{"formula": "amorphous SiO2 with 4.1×10¹⁴ OH/cm²", "case": "reaction O-H* + HfCp(OMe)3 → O-Hf(C5H5)(OMe)2* + MeOH (HfCp(OMe)3 = (cyclopentadienyl)trimethoxohafnium) at a full inhibitor layer of acetic acid (bound by AcOH + OH* → C2H3O2* + H2O; 3.4 per nm²), less one molecule per cell,, 1.45 nm² cell, gas at 10 Pa", "xc": "transition-state theory on r2SCAN+rVV10", "remark": "not checked against measurements; one patch of a glass that a learned potential made; the slab has a lower form; with estimated vibrations", "log10 of the site-normalised net rate (s⁻¹) at 150 °C, parallel reactions not considered": 2.3, "log10 of the site-normalised net rate (s⁻¹) at 250 °C, parallel reactions not considered": 0.9, "log10 of the site-normalised net rate (s⁻¹) at 350 °C, parallel reactions not considered": 0.0}